Relaxed structures from a DFT study of As on In's site at the In core of the 30° Shockley partial in InP (F-43m)

They can include metastable forms and reference structures, such as a clean host or a free molecule. Learned potentials proposed many of the starting structures, and made any amorphous part.

The defect in the dipole's cell (AsIn287P288, charge +3, net moment 1 μB), relaxed in r2SCAN:
576
Lattice="22.3452 -20.4671 0.9988 21.172 20.4671 -0.9253 0 0 16.707" pbc="T T T"
P 13.007 9.787 -0.405
P 27.513 9.781 -0.252
In 15.43 10.638 -0.285
In 29.909 10.639 -0.338
P 15.458 13.212 -0.271
P 17.893 6.391 -0.227
P 25.139 6.377 -0.19
In 20.31 7.229 -0.189
In 27.535 7.233 -0.246
P 20.283 9.784 -0.207
In 22.695 10.63 -0.2
P 22.698 13.186 -0.163
In 17.889 14.043 -0.181
In 25.105 14.036 -0.196
In 25.203 3.828 -0.127
P 17.954 16.608 -0.092
P 25.128 16.59 -0.114
In 20.386 17.471 -0.064
In 15.86 0.442 0.037
In 22.945 0.416 0.031
P 13.522 -0.481 0.142
In 20.705 -2.983 0.174
In 28.008 -2.989 0.248
In 13.55 -3.035 0.295
P 30.53 -7.229 0.395
P 32.986 -3.747 0.388
In 11.178 -6.566 0.485
In 32.948 -6.349 0.489
P 11.228 -4.052 0.496
P 8.741 -7.29 0.622
In 6.347 -3.011 0.74
In 35.425 -2.972 0.845
P 6.386 -0.448 0.874
In 4.053 0.466 0.994
P 42.916 -0.434 1.085
In 40.522 0.432 1.142
P 4.405 3 1.247
P 35.65 -0.427 1.297
In 6.86 3.828 1.307
P 6.92 6.386 1.422
In 35.964 3.943 1.532
P 9.972 -0.64 1.634
P 35.981 6.471 1.565
In 9.359 7.196 1.619
P 11.892 2.919 1.719
P 33.56 3.142 1.746
In 31.156 7.263 1.69
P 31.143 9.807 1.722
In 11.793 10.655 1.665
In 14.301 3.823 1.846
P 14.243 6.382 1.764
P 28.766 6.393 1.83
In 16.665 7.232 1.849
P 16.649 9.795 1.816
In 26.308 10.631 1.844
In 28.798 3.847 1.907
P 21.523 6.379 1.907
In 23.93 7.228 1.9
P 23.903 9.781 1.885
In 19.071 10.634 1.878
P 19.087 13.195 1.911
P 26.305 13.184 1.878
In 21.505 14.045 1.932
P 19.183 2.977 1.956
P 26.423 2.967 1.961
In 21.591 3.825 1.974
P 21.559 16.604 2.022
In 23.975 17.468 1.999
P 31.321 -0.458 2.075
P 24.202 -0.441 2.109
In 12.243 0.407 2.145
In 19.352 0.429 2.138
In 26.597 0.419 2.072
In 21.943 -16.615 2.247
P 16.952 -0.426 2.187
In 33.554 0.668 2.187
P 19.525 -17.482 2.294
P 22.005 -14.059 2.334
In 24.426 -13.21 2.342
In 22.002 -6.388 2.341
P 21.938 -3.833 2.265
In 17.105 -2.979 2.3
In 24.348 -2.993 2.274
In 17.222 -13.168 2.401
P 24.446 -10.651 2.373
P 17.209 -10.624 2.427
In 19.621 -9.782 2.377
In 26.868 -9.813 2.42
P 19.59 -7.23 2.359
P 26.859 -7.249 2.389
In 14.756 -6.401 2.448
P 14.712 -3.847 2.409
P 29.241 -3.843 2.368
In 31.66 -2.998 2.424
In 29.279 -6.411 2.467
In 9.963 -3.104 2.479
P 31.725 -10.691 2.563
In 12.378 -9.815 2.565
P 12.36 -7.271 2.608
P 34.164 -7.228 2.602
In 7.535 -6.44 2.719
In 36.599 -6.421 2.822
P 7.56 -3.89 2.779
In 7.817 0.425 2.806
P 36.664 -3.852 2.911
In 39.111 -3.017 3.011
P 2.95 -0.438 3.096
P 39.362 -0.463 3.236
In 0.562 0.436 3.15
In 37.01 0.421 3.344
P 8.132 2.924 3.38
P 37.117 2.984 3.571
In 10.591 3.718 3.747
P 10.582 6.304 3.729
In 34.781 7.295 3.67
In 32.338 4.01 3.828
P 32.354 6.521 3.8
In 12.999 7.203 3.835
P 13.005 9.781 3.773
In 29.933 10.645 3.827
In 27.551 7.245 3.924
P 27.528 9.794 3.92
In 15.429 10.627 3.9
P 15.456 13.196 3.923
P 15.527 2.97 3.971
P 30.017 2.983 3.981
In 17.95 3.821 4.028
In 25.21 3.827 4.045
P 17.884 6.38 3.951
P 25.155 6.379 3.982
In 20.303 7.225 3.988
P 20.283 9.784 3.968
In 22.697 10.636 3.976
P 22.712 13.195 4.011
In 17.883 14.034 4.006
In 25.123 14.053 3.979
P 22.817 2.97 4.068
P 17.943 16.596 4.106
P 25.185 16.614 4.06
In 20.368 17.459 4.123
P 27.735 -0.462 4.209
P 20.597 -0.434 4.21
In 15.664 0.425 4.238
In 22.99 0.42 4.192
In 30.089 0.424 4.152
P 23.124 -17.477 4.334
In 25.551 -16.616 4.341
In 20.724 -2.986 4.348
In 18.349 -16.606 4.396
P 25.626 -14.059 4.435
In 20.812 -13.198 4.43
P 23.21 -7.242 4.438
P 25.566 -3.85 4.383
P 18.324 -3.835 4.381
In 27.978 -3.01 4.428
P 13.224 -0.436 4.37
P 18.398 -14.052 4.474
In 28.053 -13.219 4.503
P 28.088 -10.654 4.52
P 20.817 -10.642 4.463
In 16.01 -9.785 4.528
In 23.233 -9.799 4.459
P 15.98 -7.24 4.52
In 18.384 -6.387 4.45
In 25.627 -6.409 4.466
In 13.478 -2.986 4.476
P 13.607 -10.641 4.624
In 30.515 -9.817 4.633
P 30.528 -7.238 4.572
P 32.984 -3.761 4.558
In 11.116 -6.358 4.67
In 32.947 -6.357 4.666
P 11.06 -3.77 4.689
P 8.74 -7.271 4.794
In 6.433 -3.003 4.909
In 35.441 -3.009 4.998
P 6.721 -0.443 4.999
In 4.274 0.424 5.137
P 42.871 -0.447 5.292
In 33.547 0.67 5.341
P 35.78 -0.47 5.421
In 40.496 0.435 5.369
P 4.439 2.977 5.412
In 6.882 3.808 5.465
P 6.93 6.372 5.586
In 35.974 3.928 5.667
P 35.984 6.461 5.74
In 9.362 7.193 5.788
In 11.793 10.652 5.842
P 11.84 2.884 5.927
P 33.57 3.132 5.868
P 14.229 6.357 5.946
In 31.136 7.305 5.909
P 31.135 9.839 5.917
In 14.273 3.791 6.034
P 28.758 6.4 6.011
In 16.654 7.216 6.028
P 16.646 9.78 5.997
In 26.309 10.625 6.017
P 19.191 2.977 6.128
P 26.415 2.969 6.143
In 21.598 3.823 6.147
In 28.79 3.853 6.051
P 21.527 6.377 6.079
In 23.934 7.224 6.069
P 23.904 9.778 6.059
In 19.07 10.624 6.055
P 19.092 13.186 6.089
P 26.3 13.176 6.057
In 21.509 14.042 6.106
P 31.429 -0.413 6.217
P 21.569 16.602 6.193
In 23.983 17.476 6.159
P 16.977 -0.434 6.284
P 24.16 -0.447 6.313
In 19.371 0.428 6.271
In 26.541 0.419 6.288
In 21.935 -16.612 6.43
P 19.517 -17.479 6.475
P 22.003 -14.057 6.513
In 24.421 -13.201 6.521
P 19.585 -7.232 6.544
In 21.996 -6.393 6.523
P 14.714 -3.853 6.536
P 21.927 -3.838 6.452
P 29.25 -3.832 6.538
In 17.106 -2.984 6.457
In 24.335 -2.999 6.456
In 17.222 -13.172 6.574
P 17.208 -10.626 6.612
P 24.445 -10.644 6.55
In 19.619 -9.784 6.558
In 26.868 -9.808 6.6
P 26.862 -7.244 6.566
In 14.763 -6.404 6.606
In 29.283 -6.404 6.64
In 31.666 -2.961 6.578
In 12.104 0.4 6.565
P 31.726 -10.696 6.738
In 12.378 -9.81 6.704
P 12.364 -7.269 6.7
P 34.161 -7.233 6.781
In 7.532 -6.46 6.905
In 9.928 -3.104 6.918
In 36.593 -6.417 7.007
P 7.53 -3.913 6.997
P 36.643 -3.844 7.106
In 39.089 -3.007 7.197
P 2.985 -0.429 7.196
In 7.675 0.441 7.231
In 0.591 0.435 7.287
P 39.269 -0.445 7.445
In 36.901 0.479 7.559
P 8.088 2.96 7.582
P 9.929 -0.631 7.742
P 37.1 3.017 7.748
In 34.771 7.306 7.837
In 10.559 3.737 7.944
P 10.574 6.318 7.909
P 13.006 9.783 7.949
In 32.34 3.922 7.969
P 32.367 6.459 7.972
In 12.996 7.206 8.012
In 29.911 10.639 8.02
P 15.556 2.975 8.144
P 29.994 3.005 8.148
P 17.894 6.389 8.127
In 27.538 7.235 8.104
P 20.285 9.783 8.146
P 27.514 9.782 8.101
In 15.431 10.631 8.078
P 15.46 13.203 8.102
P 22.808 2.967 8.25
In 17.967 3.837 8.2
In 25.203 3.825 8.225
P 25.142 6.376 8.163
In 20.312 7.227 8.163
In 22.698 10.628 8.151
P 22.7 13.184 8.19
In 17.891 14.038 8.179
In 25.107 14.034 8.156
P 25.13 16.588 8.239
In 30.151 0.469 8.256
P 17.956 16.602 8.273
In 20.387 17.468 8.296
P 20.545 -0.431 8.4
P 27.791 -0.449 8.369
In 15.863 0.441 8.39
In 22.946 0.416 8.388
P 23.136 -17.478 8.503
In 25.564 -16.619 8.502
In 20.705 -2.982 8.528
P 13.524 -0.48 8.495
In 18.348 -16.605 8.577
P 25.63 -14.062 8.602
In 20.811 -13.199 8.61
P 20.821 -10.644 8.641
In 23.235 -9.799 8.638
P 23.215 -7.242 8.615
In 18.369 -6.383 8.63
In 25.631 -6.405 8.641
P 18.3 -3.829 8.562
P 25.572 -3.845 8.558
In 13.552 -3.034 8.649
In 27.983 -3.001 8.593
P 18.397 -14.053 8.651
In 28.06 -13.232 8.67
P 28.088 -10.664 8.694
In 15.993 -9.781 8.704
P 15.96 -7.231 8.701
P 30.523 -7.243 8.748
P 32.963 -3.764 8.726
P 13.58 -10.617 8.801
In 30.514 -9.823 8.808
In 11.179 -6.564 8.841
In 32.94 -6.36 8.839
P 11.229 -4.051 8.851
P 8.742 -7.29 8.978
In 6.349 -3.014 9.092
In 35.401 -2.992 9.185
P 6.387 -0.45 9.229
In 4.055 0.465 9.35
P 42.91 -0.437 9.459
In 40.515 0.427 9.528
P 35.629 -0.431 9.626
P 4.406 2.999 9.602
In 6.861 3.828 9.662
P 6.92 6.385 9.778
In 35.97 3.93 9.854
P 35.979 6.46 9.908
P 9.973 -0.639 9.986
In 9.359 7.195 9.974
In 11.795 10.652 10.019
P 11.892 2.919 10.073
P 33.552 3.157 10.076
P 14.244 6.381 10.118
In 31.147 7.28 10.071
P 31.14 9.82 10.093
In 14.302 3.822 10.199
In 28.792 3.857 10.241
P 28.76 6.401 10.189
In 16.667 7.229 10.204
P 16.652 9.791 10.175
P 23.904 9.781 10.239
In 19.074 10.631 10.232
In 26.308 10.632 10.197
P 26.307 13.184 10.231
In 33.482 0.675 10.32
P 19.183 2.976 10.311
P 26.42 2.969 10.32
In 21.591 3.824 10.328
P 21.524 6.378 10.26
In 23.93 7.227 10.251
P 19.092 13.192 10.268
In 21.509 14.042 10.286
P 31.283 -0.467 10.396
In 26.58 0.421 10.448
P 21.564 16.602 10.378
In 23.979 17.467 10.353
P 16.953 -0.426 10.542
P 24.19 -0.442 10.478
In 12.244 0.408 10.498
In 19.352 0.428 10.494
P 19.527 -17.485 10.647
In 21.945 -16.617 10.602
P 21.934 -3.835 10.622
In 24.343 -2.994 10.632
P 22.004 -14.062 10.69
In 17.22 -13.173 10.747
In 24.425 -13.212 10.697
P 24.444 -10.653 10.728
In 19.619 -9.784 10.73
P 26.854 -7.252 10.743
P 19.588 -7.232 10.714
In 22 -6.39 10.697
P 29.224 -3.848 10.714
In 17.105 -2.978 10.656
In 31.639 -3.004 10.75
P 17.208 -10.628 10.78
In 26.865 -9.815 10.773
In 14.756 -6.4 10.803
In 29.273 -6.416 10.814
P 14.712 -3.846 10.764
In 9.964 -3.103 10.833
P 31.726 -10.691 10.919
In 12.378 -9.812 10.922
P 12.36 -7.268 10.965
P 34.164 -7.23 10.952
In 7.536 -6.44 11.074
P 7.561 -3.89 11.133
In 36.593 -6.405 11.182
In 7.821 0.426 11.158
P 36.644 -3.822 11.274
In 39.103 -3.019 11.367
P 2.954 -0.439 11.454
In 0.567 0.436 11.512
P 39.294 -0.459 11.615
In 36.931 0.427 11.712
P 8.134 2.925 11.733
P 37.12 2.981 11.903
In 34.784 7.282 12.014
In 10.593 3.719 12.101
P 10.584 6.305 12.084
P 13.006 9.784 12.127
In 32.341 3.976 12.174
P 32.363 6.489 12.167
In 13.001 7.205 12.189
In 29.928 10.653 12.192
P 15.526 2.97 12.325
P 30.01 2.998 12.327
P 17.886 6.377 12.305
P 25.15 6.382 12.339
In 20.303 7.224 12.342
In 27.544 7.249 12.28
P 20.286 9.782 12.322
P 27.525 9.797 12.277
In 15.429 10.633 12.253
In 22.698 10.635 12.329
P 15.456 13.206 12.275
In 25.125 14.052 12.333
P 22.815 2.97 12.425
In 17.95 3.819 12.382
In 25.206 3.831 12.4
P 22.715 13.194 12.365
In 17.887 14.036 12.358
P 25.189 16.613 12.414
In 30.119 0.452 12.482
P 17.943 16.6 12.457
In 20.37 17.461 12.474
P 20.594 -0.436 12.57
P 27.769 -0.45 12.576
In 15.662 0.425 12.592
In 22.985 0.421 12.558
P 23.127 -17.475 12.69
In 18.36 -16.606 12.746
In 25.554 -16.614 12.696
P 18.323 -3.839 12.737
P 25.576 -3.842 12.74
In 20.723 -2.987 12.705
P 13.223 -0.436 12.724
P 18.392 -14.054 12.825
P 25.627 -14.057 12.789
In 20.809 -13.198 12.785
P 20.817 -10.642 12.818
In 23.234 -9.796 12.814
P 23.214 -7.238 12.793
In 18.382 -6.391 12.805
In 25.633 -6.402 12.821
In 13.477 -2.986 12.831
In 27.988 -2.999 12.781
In 28.054 -13.215 12.857
P 28.089 -10.65 12.874
In 16.008 -9.792 12.88
P 15.979 -7.246 12.874
P 30.527 -7.231 12.923
P 32.967 -3.766 12.886
P 13.606 -10.654 12.978
In 30.515 -9.813 12.987
In 11.116 -6.357 13.027
In 32.948 -6.368 13.015
P 11.059 -3.769 13.044
P 8.738 -7.265 13.154
In 6.435 -3.002 13.262
In 35.385 -2.971 13.343
P 6.727 -0.442 13.351
As 33.511 0.71 13.429
In 4.282 0.426 13.489
P 42.854 -0.444 13.643
In 40.478 0.443 13.721
P 35.568 -0.347 13.837
P 4.443 2.979 13.766
In 6.885 3.812 13.818
P 6.933 6.376 13.94
In 35.992 3.876 14.006
P 35.957 6.413 14.09
In 9.365 7.198 14.142
P 33.581 2.942 14.191
In 11.797 10.659 14.196
P 11.841 2.884 14.281
P 14.23 6.358 14.3
In 31.14 7.29 14.265
P 16.648 9.782 14.347
P 31.137 9.825 14.272
In 14.273 3.792 14.388
In 28.785 3.859 14.401
P 21.524 6.378 14.435
P 28.756 6.403 14.365
In 16.655 7.217 14.38
In 23.93 7.227 14.425
P 23.901 9.779 14.415
In 19.071 10.625 14.407
In 26.306 10.627 14.373
P 19.094 13.187 14.441
P 26.299 13.177 14.413
P 31.62 -0.306 14.504
P 19.189 2.976 14.483
P 26.414 2.97 14.496
In 21.595 3.825 14.502
In 21.511 14.042 14.458
P 21.571 16.602 14.543
In 23.984 17.476 14.511
P 16.972 -0.436 14.638
In 19.365 0.427 14.627
In 26.562 0.423 14.65
P 24.178 -0.444 14.67
P 19.517 -17.472 14.831
In 21.938 -16.605 14.784
P 21.933 -3.838 14.807
In 17.104 -2.987 14.811
In 24.342 -2.996 14.813
P 22.005 -14.05 14.867
In 17.204 -13.197 14.927
In 24.425 -13.192 14.874
P 24.455 -10.632 14.904
In 19.611 -9.794 14.911
P 19.583 -7.239 14.898
P 26.886 -7.217 14.919
In 21.996 -6.394 14.878
P 14.712 -3.856 14.89
P 29.301 -3.771 14.891
In 31.741 -2.929 14.935
In 12.103 0.4 14.919
P 17.198 -10.646 14.965
In 26.879 -9.788 14.953
In 14.761 -6.408 14.96
In 29.311 -6.364 14.994
P 31.73 -10.689 15.091
In 12.378 -9.818 15.057
P 12.363 -7.276 15.053
P 34.163 -7.222 15.133
In 7.529 -6.454 15.261
In 36.59 -6.384 15.346
In 9.927 -3.103 15.273
P 7.528 -3.909 15.353
P 36.63 -3.795 15.435
In 39.089 -2.99 15.542
P 2.988 -0.428 15.543
In 0.596 0.438 15.628
In 7.677 0.442 15.585
P 39.217 -0.425 15.776
P 8.089 2.961 15.935
In 36.851 0.518 15.962
P 9.929 -0.63 16.097
P 37.097 3.045 16.121
In 34.773 7.289 16.194
In 10.56 3.739 16.297
In 32.36 3.842 16.347
P 10.575 6.32 16.262
P 32.385 6.392 16.297
In 12.996 7.21 16.365
P 15.555 2.975 16.498
P 29.991 3.008 16.498
In 30.248 0.492 16.638
P 22.809 2.967 16.603
In 17.965 3.838 16.554
P 27.866 -0.436 16.704
P 20.545 -0.431 16.751
P 23.138 -17.475 16.855
In 18.353 -16.594 16.935
In 25.566 -16.615 16.853
P 18.299 -3.831 16.915
P 25.594 -3.833 16.91
P 25.632 -14.057 16.954
P 18.395 -14.045 17.007
In 20.811 -13.193 16.962
In 28.063 -13.226 17.022
P 28.092 -10.657 17.047
P 20.823 -10.639 16.994
In 23.24 -9.792 16.991
P 23.224 -7.234 16.968
In 18.367 -6.386 16.983
In 25.642 -6.394 16.995
In 15.991 -9.789 17.057
P 15.958 -7.238 17.054
P 13.578 -10.632 17.151
In 30.517 -9.813 17.16
